Relaxed structures from a DFT study of Ta on W's site beside an adatom of H in free-standing monolayer 2H-WS2

They can include metastable forms and reference structures, such as a clean host or a free molecule. Learned potentials proposed many of the starting structures, and made any amorphous part.

A slab (HS72TaW35, charge +1, net moment 1 μB), relaxed in HSE06:
109
Lattice="18.9535 0 0 -9.4768 16.4142 0 0 0 19" pbc="T T F"
S 3.167 1.829 7.319
S 6.323 1.822 7.313
S 9.474 1.824 7.314
S 12.633 1.826 7.323
S 15.786 1.831 7.326
S -0.001 1.871 7.302
S -1.583 4.575 7.316
S 1.587 4.569 7.315
S 4.739 4.562 7.314
S 7.899 4.561 7.312
S 11.055 4.557 7.315
S 14.207 4.563 7.317
S -3.159 7.296 7.313
S -0.002 7.299 7.311
S 3.161 7.301 7.31
S 6.319 7.292 7.314
S 9.473 7.293 7.314
S 12.636 7.296 7.314
S -4.738 10.028 7.312
S -1.577 10.034 7.31
S 1.58 10.029 7.312
S 4.734 10.026 7.315
S 7.897 10.028 7.322
S 11.058 10.022 7.318
S 6.31 12.748 7.319
S -6.31 12.759 7.319
S -3.154 12.762 7.311
S -0.002 12.766 7.312
S 3.159 12.767 7.319
S 9.478 12.751 7.325
S -7.855 15.477 7.3
S -4.729 15.501 7.316
S -1.574 15.502 7.311
S 1.575 15.5 7.316
S 4.716 15.501 7.318
S 7.869 15.488 7.365
Ta 0.063 0.03 8.882
W 3.178 0.005 8.879
W 9.477 -0.001 8.874
W 12.62 -0.001 8.882
W 15.725 0.019 8.891
W 4.748 2.737 8.874
W 7.897 2.74 8.873
W 11.049 2.735 8.876
W 14.212 2.745 8.882
W -1.59 2.762 8.882
W 1.59 2.75 8.878
W 0.003 5.48 8.874
W 3.162 5.485 8.872
W 6.319 5.469 8.872
W 9.477 5.47 8.873
W 12.631 5.476 8.875
W 15.788 5.477 8.875
W -4.736 8.207 8.872
W -1.58 8.214 8.871
W 1.579 8.207 8.871
W 4.738 8.204 8.873
W 7.895 8.203 8.876
W 11.055 8.199 8.875
W -6.313 10.936 8.875
W -3.157 10.939 8.871
W 0.002 10.942 8.871
W 3.155 10.94 8.875
W 6.307 10.928 8.882
W 9.484 10.931 8.882
W 7.886 13.612 8.891
W -4.726 13.673 8.874
W -1.579 13.679 8.872
W 1.573 13.675 8.875
W 4.736 13.675 8.882
W 11.063 13.658 8.883
W -3.149 16.411 8.873
S 3.172 1.833 10.435
S 6.325 1.822 10.433
S 9.47 1.824 10.434
S 12.625 1.83 10.438
S 15.785 1.848 10.445
S -1.582 4.583 10.437
S 1.589 4.575 10.433
S 4.739 4.563 10.431
S 7.898 4.561 10.433
S 11.053 4.559 10.434
S 14.206 4.571 10.437
S -3.158 7.3 10.432
S -0.002 7.302 10.432
S 3.159 7.301 10.434
S 6.317 7.289 10.433
S 9.474 7.29 10.434
S 12.637 7.297 10.434
S -4.734 10.027 10.433
S -1.577 10.033 10.431
S 1.577 10.028 10.432
S 4.726 10.02 10.437
S 7.896 10.019 10.438
S 11.065 10.017 10.437
S 9.491 12.741 10.447
S -6.302 12.755 10.435
S -3.152 12.761 10.433
S -0.005 12.763 10.432
S 3.151 12.762 10.435
S -4.722 15.5 10.433
S -1.575 15.501 10.434
S 1.566 15.497 10.437
S 7.87 15.487 10.359
S 0.002 1.884 10.46
S 6.295 12.736 10.45
S -7.841 15.475 10.462
S 4.699 15.494 10.452
H 7.728 15.411 11.7
